Simulation summary

formula; system; method; remark; d_SAM (top uncoated-surface atom to top adsorbate atom, excl. H) [Å]
4H-SiC(0001), with one OH on each top Si atom; ordered monolayer of the aminosilane C6H17NSi (O-H* + R-SiMe2(NMe2) → O-SiMe2R* + HNMe2, R = ethyl), 2.44 molecules per nm², 1 per cell; rev-vdW-DF2; "this kind of calculation missed its lab check; on the hexagonally stacked one of this polytype's two terraces"; 4.1
bare Ni(111); ordered monolayer of the thiol C11H24OS (R-SH → RS* + ½ H2, R = 11-hydroxyundecyl), 4.81 molecules per nm², 1 per cell; rev-vdW-DF2; this kind of calculation missed its lab check; 14.0
clean Co(0001); ordered monolayer of the alkyne C12H5F17 (R-C≡CH → RCC* + ½ H2, R = 1H,1H,2H,2H-perfluorodecyl), 2.72 × 10¹⁴ molecules/cm², 1 per cell; rev-vdW-DF2; this kind of calculation missed its lab check; 11.9
clean Pt(111); ordered monolayer of the phosphonic acid C18H39O3P (R-PO(OH)2 → RPO3* + H2, R = octadecyl), 3.75 × 10¹⁴ molecules/cm², 1 per cell; rev-vdW-DF2; this kind of calculation missed its lab check; 18.6